crystal; symmetry; system; functional; remark; electron affinity [eV]; experimental value
ZnGeCl6; -; neutral Ge-on-Zn antisite in a sheet, 32-atom cell; WC; -; 5.13; -
InGa5Te6; Cm; sheet, 2 layers; optB88-vdW; -; 3.82; -
Mo2SSe3; Cm; sheet, 3 layers; r²SCAN+rVV10; doubtful; 3.89; -
InAl2P3; P3m1; (11-20) surface, 4.0 Å film; HSE06@PBE; -; 3.43; -
Ge2Sn(11-20) surface; P-3m1, #164; slab thickness 8.6 Å, H-passivated; r2SCAN; -; 3.81; -
CuPt-type In0.5Ga0.5P(11-20) surface; -; thickness t = 6.0 Å; HSE06@PBE; -; 4.59; -
Cd3STe2(100) surface; I-4m2, #119; thickness t = 6.8 Å; PBE; -; 4.11; -
MgSnO2(010) surface; P2_1/m, #11; thickness t = 3.5 Å; PBEsol; -; 3.02; -
BiSb3Se2Te4; Cm; sheet, 2 layers; HSE06; doubtful; 4.42; -
ZnSn3O4; I4mm, #107; 2D sheet, 2L; PBE+D3(BJ); doubtful; 3.43; -
TiO2 (titanium(IV) oxide); Pnma, #62; (001) slab, thickness t = 4.5 Å; PBE; -; 4.20; TiO2 (rutile, P42/mnm): electron affinity 3.9 eV (approximate)
MgO (magnesium monoxide); -; (10-10) thin film, ~14 Å thick; HSE06@PBE; -; 2.27; -
Bi2O3; P-421c; (001) surface, 5.5 Å film; optB88-vdW; -; 4.28; -
GaTe (gallium monotelluride); -; 2D sheet; RPBE; -; 3.48; -
SnSiO4; I-4; (100) surface, 7.9 Å film; PBE; -; 5.36; -
LiBC (lithium borocarbide); P6_3/mmc, #194; (11-20) slab, thickness t = 8.2 Å; PBE0@PBE; -; 2.79; -
tetragonal magnesium difluoride(110) surface; -; thickness t = 13.1 Å; HSE06@PBE; -; 2.52; -
YTaO4 (yttrium orthotantalate); P2_1, #4; (100) slab, thickness t = 15.3 Å; LDA; -; 4.30; -
gamma-tellurium(IV) oxide(001) surface; -; thickness t = 8.8 Å; HSE06@PBE; -; 3.76; -
NaAg2SbS4(100) surface; I-42m, #121; thickness t = 15.2 Å; PBE+D3(BJ); -; 4.45; -
ordered CuIn0.5Al0.5O2(11-20) surface; R-3m, #166; thickness t = 6.1 Å; RPBE+D3; -; 3.98; -
orthorhombic Sb2Se3; Pnma; sheet, 1 layer; PBEsol+D3; -; 4.28; Sb2Se3 (Pnma): electron affinity 4.15 eV
ordered Si0.5Ge0.25Sn0.25(11-20) surface; R3m, #160; slab thickness 8.1 Å, H-passivated; PBE; -; 3.47; -
1T-hafnium(IV) sulfide; P-3m1, #164; 2D sheet, 3L; r²SCAN+rVV10; -; 5.23; -